HSE06 run on w-AlN, Pt_Al center, charge 0, spin 3/2, about C3v symmetry, nucleus: Al with 4 N at 1.89 to 1.91 Å, 5.02 Å from the atom with the most spin finished: aluminum-27 nuclear quadrupole coupling eQV_zz/h = 2.35 MHz, electric field gradient asymmetry parameter = 0.00, integrated spin magnetization in the atom's Voronoi volume = 0.004 electrons, local s-channel spin population (PAW-sphere projection) = 0.001 electrons, atomic p spin population ρp (PAW sphere) = 0.002 electrons, d-orbital spin population in the atom's PAW sphere = 0.001 electrons